{"compound": "alpha-alumina", "space_group": "R-3c, No. 167", "system": "interstitial aluminum (Al_i), defect charge of +1", "method": "r2SCAN", "remark": "such values missed their lab check, which had only other elements", "initial-state chemical shift of the aluminum 2p binding energy for one atom 0.0 Å from the centre of the defect, referenced to the perfect lattice [eV]": -0.78, "initial-state chemical shift of the aluminum 2p binding energy for one atom 2.2 Å from the centre of the defect, referenced to the perfect lattice [eV]": -2.02, "initial-state chemical shift of the aluminum 2p binding energy for one atom 2.4 Å from the centre of the defect, referenced to the perfect lattice [eV]": 0.66, "Al 2p ΔBE (initial state, defective minus perfect crystal, 6-atom average at 2.9 Å from the defect center) [eV]": 0.22}